First-principles data

DFT (r2SCAN) gives tetragonal Y2Ga5Al [I4/mmm] an average QTAIM atomic volume of Y of 15.2 Å^3, an average QTAIM atomic volume of Ga of 20.8 Å^3 and an average QTAIM atomic volume of Al of 18.4 Å^3.